Formula	Space group	Theory	Intraband plasma frequency [eV]	Fermi-surface rms average of vF [×10⁵ m/s]	ρλ [×10⁻¹⁶ Ω m²]	Smallest principal plasma frequency [eV]	Largest principal plasma frequency [eV]	Best-axis ρλ [×10⁻¹⁶ Ω m²]
orthorhombic zirconium copper oxide (Zr4CuO2)	Cmcm	r²SCAN	3.31	3.85	18.2	2.67	3.95	13.3
Mg2Pd4InSn	R-3m	r²SCAN	6.58	9.29	11.2	5.75	6.96	10.1
orthorhombic Sr-Ni-Ag compound Sr2NiAg	Amm2	r²SCAN	3.55	5.15	21.7	2.73	4.40	14.5
tetragonal strontium palladium aluminum oxide (Sr2PdAlO6)	I4/m	r²SCAN	1.95	1.90	25.8	1.85	2.12	21.9